Calculated properties

1. cubic Ir in Fm-3m, impurity-diffusion jump of one indium atom into a neighboring iridium vacancy, 2.72 Å jump with fractional vector 0, 0.5, 0.5: RPBE + a wind-force scattering model (remark: the same calculation in r2SCAN missed its lab check; its sign is often wrong in transition metals) wind effective valence times resistivity, K, with the current parallel to the atomic jump (negative sign for a wind force along the electron flow) 46 μΩ-cm